Compound & Symmetry & System & Functional & Remark & Result \\
\hline
elemental ruthenium & P63/mmc, #194 & migration of the P interstitial, in the fastest direction, along [001], under 1 bar of P2, as if the solution stayed dilute and no compound formed & PBEsol + harmonic transition-state theory on rescaled r²SCAN geometries and vibrations & not checked against measurements; the small cell strains the interstitial, raising its energy; the small cell strains the saddle, raising its energy & log₁₀ of the permeability Φ (atoms m⁻¹ s⁻¹) at 100 °C -27.9; log₁₀ of the permeability Φ (atoms m⁻¹ s⁻¹) at 400 °C -7.8; log₁₀ of the permeability Φ (atoms m⁻¹ s⁻¹) at 800 °C 1.6 \\
polar dissociation of an isolated GeClI3 molecule to GeI3⁺ and Cl⁻ by electron impact & - & - & r²SCAN-D4//ωB97X-D3(BJ) & not checked against measurements & thermodynamic energy threshold E_thr at 0 K 7.48 eV \\
Ge(100)(2×1) with two F atoms per dimer (one on each Ge) & - & etch step (*Ge)2GeF2 + HF(g) → (*Ge)GeF3 + *GeH (HF breaking the Ge-Ge back bond; once the site has reacted with 1 F2), 1.28 nm² cell & HSE06-D3(BJ)//r²SCAN+rVV10 & not checked against measurements & adsorption energy E_ads before reaction (negative = exothermic) -0.44 eV; E(product) − E(separated reactants) 0.17 eV \\
low-density amorphous InGaZnO4 (5.24 g/cm³) & - & Ga atom (neighbours O at 1.81, 1.91 and 1.92 Å; nearest metal Zn at 2.75 Å; 1.82 Å from the defect) with the most spin in its sphere at an O vacancy (charge +1; the missing O was bonded to 2 Ga and 1 Zn; nearest metals Ga at 1.8 Å, Ga at 1.8 Å, Zn at 2.1 Å, Zn at 2.9 Å and Zn at 3.6 Å) & LAK on r²SCAN geometries & not checked against measurements; a learned potential made the glass; the structure isn't a minimum in HSE06; the isotropic part lacks core polarization; this form is never the stable one in HSE06 & isotropic hyperfine coupling a_iso of gallium-69 2589 MHz; ⁶⁹Ga principal hyperfine coupling (smallest in magnitude) 2508 MHz; intermediate-magnitude ⁶⁹Ga A-tensor principal component 2509 MHz; largest-magnitude principal value of the ⁶⁹Ga hyperfine tensor 2751 MHz \\